Task: estimate the DD-PBE0 on HSE06 geometries result for the (V_Si + N_C) complex in 3C-SiC (3C polytype, charge 0, spin 3/2, about C3v symmetry, nucleus: Si with 4 C at 1.84 to 1.90 Å, 1.84 Å from the atom with the most spin, mean of 3 alike) (remark: a state with opposed spins is lower; not HSE06's ground state; the isotropic part lacks core polarization).
Answer: isotropic part of the ²⁹Si hyperfine tensor 10.2 MHz and anisotropic HF interaction constant b for ²⁹Si (defined by A∥ = a + 2b) 0.12 MHz

Q: What does r2SCAN on HSE06 geometries give for interstitial Pt in diamond cubic Si (Fd-3m) (charge +1, spin 1/2, about C2h symmetry, nucleus: Si with 4 Si at 2.35 to 2.37 Å, 3.75 Å from the atom with the most spin, mean of 4 alike) (remark: probably depends on the cell's size; the isotropic part lacks core polarization)?
A: The isotropic part of the ²⁹Si hyperfine tensor is -6.33 MHz and the anisotropic HF interaction constant b for ²⁹Si (defined by A∥ = a + 2b) is -1.69 MHz.

Task: estimate the HSE06 result for the (V_O + V_O) complex in α-quartz SiO₂ (charge +1, spin 1/2, about C1 symmetry, nucleus: Si with 2 O at 1.64 Å and 1 Si at 2.41 Å, with the most spin) (remark: this charge is never the stable one; the isotropic part lacks core polarization).
Answer: isotropic part of the ²⁹Si hyperfine tensor -710 MHz and anisotropic HF interaction constant b for ²⁹Si (defined by A∥ = a + 2b) -64.4 MHz

Q: What does PBEsol on HSE06 geometries give for the Si_N defect in β-Si₃N₄ (charge +2, spin 1/2, on the N site with 3 Si at a mean 1.73 Å, about C1 symmetry, nucleus: Si with 4 N at 1.71 to 1.87 Å, 2.91 Å from the atom with the most spin) (remark: the isotropic part lacks core polarization)?
A: The isotropic part of the ²⁹Si hyperfine tensor is -12.8 MHz and the anisotropic HF interaction constant b for ²⁹Si (defined by A∥ = a + 2b) is -1.02 MHz.